At the r²SCAN level, monoclinic Cs3Au3Tl [C2/m] shows a Tl 6p orbital occupancy per atom of 1.8 and an occupied Tl 6p band centre relative to EF of -2.57 eV.

According to r²SCAN, monoclinic Li2AgUSe4 [P2/m] has an Ag 4d orbital occupancy per atom of 9.8, an occupied Ag 4d band centre relative to EF of -3.69 eV, a U 6d orbital occupancy per atom of 2.5, a U 5f orbital occupancy per atom of 2.9, an occupied U 5f band centre relative to EF of -0.96 eV and a Se 4p orbital occupancy per atom of 4.7.

According to r²SCAN, hexagonal La2Pd6Sb3 [P-62m] has a La 5d orbital occupancy per atom of 2.1, an occupied La 5d band centre relative to EF of -2.75 eV, a La 4f orbital occupancy per atom of 0.2, an occupied La 4f band centre relative to EF of -2.11 eV, a Pd 4d orbital occupancy per atom of 9.4 and an occupied Pd 4d band centre relative to EF of -3.10 eV.

At the r²SCAN+U level, tetragonal ZnNi2O4 [I4_1/amd] shows a Zn 3d orbital occupancy per atom of 9.9, a barycentre of the filled part of the Zn 3d band referenced to the valence band edge Ev of -5.43 eV, a Ni 3d orbital occupancy per atom of 8.0, a barycentre of the filled part of the Ni 3d band referenced to the valence band edge Ev of -3.90 eV, an O 2p orbital occupancy per atom of 5.1 and a barycentre of the filled part of the O 2p band referenced to the valence band edge Ev of -4.05 eV.

At the r²SCAN+rVV10 level, monoclinic Ba6N3Br2Cl [C2/m] shows a Cl 3p orbital occupancy per atom of 5.7 and a barycentre of the filled part of the Cl 3p band referenced to the valence band edge Ev of -4.58 eV.

At the r²SCAN level, SrCu3S3 [R-3] shows a Cu 3d orbital occupancy per atom of 9.7, an occupied Cu 3d band centre relative to EF of -2.18 eV, a S 3p orbital occupancy per atom of 5.1 and an occupied S 3p band centre relative to EF of -3.66 eV.

At the r²SCAN level, rhombohedral Na6IF12 [R-3] shows an I 5p orbital occupancy per atom of 1.6, an occupied I 5p band centre relative to EF of -8.07 eV, a F 2p orbital occupancy per atom of 5.6 and an occupied F 2p band centre relative to EF of -2.31 eV.

According to r²SCAN, tetragonal Ti2VPdN [P4/mmm] has a Ti 3d orbital occupancy per atom of 2.7, an occupied Ti 3d band centre relative to EF of -2.16 eV, a V 3d orbital occupancy per atom of 3.7, an occupied V 3d band centre relative to EF of -1.79 eV, a Pd 4d orbital occupancy per atom of 9.2 and an occupied Pd 4d band centre relative to EF of -3.58 eV.

At the r²SCAN level, rhombohedral Ba6NiPtAu2 [R3] shows an Au 5d orbital occupancy per atom of 9.9 and an occupied Au 5d band centre relative to EF of -4.70 eV.

According to r²SCAN, CaPd2InGa [P4/nmm] has a Pd 4d orbital occupancy per atom of 9.4, an occupied Pd 4d band centre relative to EF of -3.33 eV, an In 5s orbital occupancy per atom of 1.2, an occupied In 5s band centre relative to EF of -5.77 eV, an In 5p orbital occupancy per atom of 2.2 and an occupied In 5p band centre relative to EF of -3.01 eV.

At the r²SCAN+rVV10 level, orthorhombic Rb4BiF [Cmcm] shows a Rb 4p orbital occupancy per atom of 6.0, a barycentre of the filled part of the Rb 4p band referenced to the valence band edge Ev of -12.50 eV, a Bi 6s orbital occupancy per atom of 1.8, a barycentre of the filled part of the Bi 6s band referenced to the valence band edge Ev of -9.07 eV, a Bi 6p orbital occupancy per atom of 4.6 and a barycentre of the filled part of the Bi 6p band referenced to the valence band edge Ev of -0.51 eV.

According to r²SCAN+rVV10, tetragonal Y2SnTe [P4/mmm] has a Te 5s orbital occupancy per atom of 1.6, an occupied Te 5s band centre relative to EF of -12.37 eV, a Te 5p orbital occupancy per atom of 4.5 and an occupied Te 5p band centre relative to EF of -4.06 eV.